DFT results

MgCd2O3 (Cc) | r2SCAN meta-GGA | elastic constant (C11): 160 GPa | elastic constant (C12): 96.9 GPa | elastic constant (C13): 80.2 GPa | elastic constant (C22): 163 GPa | elastic constant (C23): 84.5 GPa | elastic constant (C33): 164 GPa
monoclinic RhNb2Te4 (C2/m) | r2SCAN meta-GGA (remark: metallic, and in good metals electrons carry most of the heat) | bulk over shear modulus: 1.94 | longitudinal sound speed: 4.18 km/s | transverse sound speed: 2.31 km/s | mean sound speed: 2.58 km/s | Debye temperature: 268 K | minimum lattice thermal conductivity: 0.60 W/(m K)